First-principles data

Crystal; Symmetry; Case; Theory; Remark; Result
monoclinic C8H6S2; P21/c; under uniaxial strain of +1.5% in the [001] direction, other dimensions fixed; SCAN; -; effective mass of electrons 2.95 m_e
KIrSe2; R-3m; on the lattice of KIrS2; LMBJ; -; effective mass of electrons 0.40 m_e
tetragonal CrNi7; P4/mmm; -; PET-OMat-S (machine-learned potential); -; "Voigt–Reuss–Hill shear modulus 92.20 GPa; modulus of elasticity (Hill average) 238.2 GPa; C11 342.7 GPa; C12 79.89 GPa; C13 153.4 GPa; C33 260.3 GPa"
orthorhombic AuS2Cl; C2221; [100] axis strained uniaxially by +0.5%; r²SCAN+D3(BJ); -; computed E_g^dir 1.192 eV
tetragonal TiNb5Ir2; P-4m2; -; DFT (PBEsol); -; D(E) averaged from about 0.2 eV below to about 0.2 eV above E_F 0.659 states/eV per atom
monoclinic TiWAl6; C2/m; -; revTPSS; -; D(E) averaged from about 0.2 eV below to about 0.2 eV above E_F 0.230 states/eV per atom
tetragonal Ba2YAgO4; P4/mmm; at 20 GPa; HSEsol; -; computed band gap E_g 2.41 eV
YGaCO; P63mc; -; SevenNet-l3i5 (machine-learned potential); without LO-TO splitting; ω_max(Γ) 549 1/cm